Calculated properties

When a Ge atom occupying an Ir lattice site in SnIr in P-3m1 (1/18 substitution) is calculated with r2SCAN meta-GGA, the near-Fermi-level density of states (DOS, window half-width ≈ 0.4 eV) is 0.426 states/eV per atom. When ordered Fe3Ge0.5Si0.5 in P4/mmm is calculated with DFT (PBEsol), the near-Fermi-level density of states (DOS, window half-width ≈ 0.4 eV) is 0.945 states/eV per atom, the electron spin polarization in an energy window around E_F is -50.40 % and the maximum local spin moment is 2.129 μB. When a Ni atom occupying an Ir lattice site in IrMnHf2 in Fm-3m (1/8 substitution) is calculated with HSE06 hybrid DFT, the near-Fermi-level density of states (DOS, window half-width ≈ 0.4 eV) is 0.145 states/eV per atom and the electron spin polarization in an energy window around E_F is 11.70 %. When neutral interstitial B in V3MoSe8 in Pm (simulation box of 24 atoms) is calculated with r2SCAN meta-GGA (remark: doubtful), the near-Fermi-level density of states (DOS, window half-width ≈ 0.4 eV) is 0.344 states/eV per atom, the electron spin polarization in an energy window around E_F is -12.22 %, the net spin magnetisation per cell is 2.51 μB and the maximum local spin moment is 1.285 μB. When a Bi atom occupying an Au lattice site in alpha-AuTi (25% Bi substitution) is calculated with DFT (PBEsol), the near-Fermi-level density of states (DOS, window half-width ≈ 0.4 eV) is 0.996 states/eV per atom. We ran OFR2 on a neutral C monovacancy (next to 1 Ge and 3 Si) in GeSi3C in Cm (simulation box of 40 atoms) and found that its near-Fermi-level density of states (DOS, window half-width ≈ 0.4 eV) is 0.155 states/eV per atom. We ran DFT-LDA on a Co atom occupying an Al lattice site (site 3 of 3) in ZrGa2-type Al2Ti (1/24 substitution) and found that its near-Fermi-level density of states (DOS, window half-width ≈ 0.4 eV) is 0.570 states/eV per atom. We ran HSE06 hybrid DFT on an Au atom occupying an In lattice site in NaCl-type indium arsenide (1/27 substitution) (remark: doubtful) and found that its near-Fermi-level density of states (DOS, window half-width ≈ 0.4 eV) is 0.391 states/eV per atom. When Zr2HfScN4 in P2/m is calculated with r2SCAN+SOC, the near-Fermi-level density of states (DOS, window half-width ≈ 0.4 eV) is 0.275 states/eV per atom. We ran DFT (PBEsol) on a neutral Sr vacancy in Sr3AuIn3Ge2 in P31m (27-atom cell) and found that its near-Fermi-level density of states (DOS, window half-width ≈ 0.4 eV) is 0.395 states/eV per atom. When Os2B3 in P63/mmc is calculated with r2SCAN+SOC, the near-Fermi-level density of states (DOS, window half-width ≈ 0.4 eV) is 0.175 states/eV per atom. When a neutral C monovacancy (next to 1 Ta and 5 Ti) in Ta3Ti5C4 in Cm (simulation box of 24 atoms) is calculated with DFT (PBEsol), the near-Fermi-level density of states (DOS, window half-width ≈ 0.4 eV) is 0.741 states/eV per atom. We ran DFT (PBEsol) on rutile iridium oxide and found that its near-Fermi-level density of states (DOS, window half-width ≈ 0.4 eV) is 0.466 states/eV per atom. We ran DFT-LDA on La substituting for Sr in Sr2TiTaO6 in Fm-3m (1 in 8) and found that its near-Fermi-level density of states (DOS, window half-width ≈ 0.4 eV) is 0.240 states/eV per atom. When neutral Mg on the In site (next to 3 Ca and 6 Mg) in InMgCa in P31m (simulation box of 27 atoms) is calculated with DFT-LDA, the near-Fermi-level density of states (DOS, window half-width ≈ 0.4 eV) is 0.590 states/eV per atom. We ran r2SCAN meta-GGA on a Bi atom occupying a Ni lattice site in nickel disilicide in Fm-3m (1/16 substitution) and found that its near-Fermi-level density of states (DOS, window half-width ≈ 0.4 eV) is 0.321 states/eV per atom. When a W atom occupying a Nb lattice site in Co8Nb2TaTi in P-4m2 (1/4 substitution) is calculated with DFT-LDA, the near-Fermi-level density of states (DOS, window half-width ≈ 0.4 eV) is 1.490 states/eV per atom and the maximum local spin moment is 0.001 μB. When neutral Y on the Po site in YPo in Fm-3m (simulation box of 32 atoms) is calculated with DFT (PBEsol), the near-Fermi-level density of states (DOS, window half-width ≈ 0.4 eV) is 0.759 states/eV per atom. We ran HSE06 hybrid DFT on a Zr atom occupying a Ti lattice site in Nb3Ta2TiC3 in R3 (1/4 substitution) and found that its near-Fermi-level density of states (DOS, window half-width ≈ 0.4 eV) is 0.390 states/eV per atom. When a Pt atom occupying an Ag lattice site (next to 10 Ag and 2 Au) in Ag7Au2 in P-31m (1/21 substitution) is calculated with r2SCAN+SOC (remark: doubtful), the near-Fermi-level density of states (DOS, window half-width ≈ 0.4 eV) is 0.247 states/eV per atom. We ran r2SCAN+SOC on a Sn atom occupying a Bi lattice site (8-fold site) in Bi2CuCa in P4/nmm (1/16 substitution) and found that its near-Fermi-level density of states (DOS, window half-width ≈ 0.4 eV) is 0.410 states/eV per atom. When GaIn3S4Te2 in Cm is calculated with EV93, the near-Fermi-level density of states (DOS, window half-width ≈ 0.4 eV) is 0.059 states/eV per atom. When a Sn atom occupying a Cu lattice site (site 1 of 2) in luzonite Cu3AsS4 (1/12 substitution) is calculated with DFT (PBEsol), the near-Fermi-level density of states (DOS, window half-width ≈ 0.4 eV) is 0.393 states/eV per atom. We ran DFT (PBEsol) on Ni2PdPtSi2 in P4mm and found that its near-Fermi-level density of states (DOS, window half-width ≈ 0.4 eV) is 0.202 states/eV per atom.